Computed values

- amorphous GeSe2, reaction Ge-Se + H2O → Ge-OH + H-Se of one molecule with one Ge-Se bond, at one 2.4 Å bond picked for a low product, with the attacked Ge bonded to 4 Se, and the leaving Se to 1 Se and 1 Ge at an angle of 108° to the bond, in the product: r2SCAN+rVV10 (remark: a learned potential made the glass) distance of the departing selenium atom from the attacked germanium atom 4.94 Å, Ge(attacked)–O(molecule) distance 1.78 Å, distance of the transferred hydrogen atom from the molecule's oxygen atom 2.09 Å, separation between the departing selenium and the hydrogen being transferred 1.49 Å
- GeSe (amorphous), reaction Ge-Se + NH3 → Ge-NH2 + H-Se of one molecule with one Ge-Se bond, at one 2.43 Å bond picked for a low transition state, with the attacked Ge bonded to 2 Se and 2 Ge, and the leaving Se to 2 Ge at an angle of 94° to the bond, with the molecule beside it, before it reacts: r2SCAN+rVV10 (remark: a learned potential made the glass) distance of the departing selenium atom from the attacked germanium atom 2.44 Å, Ge(attacked)–N(molecule) distance 5.09 Å, distance of the transferred hydrogen atom from the molecule's nitrogen atom 1.02 Å, separation between the departing selenium and the hydrogen being transferred 4.42 Å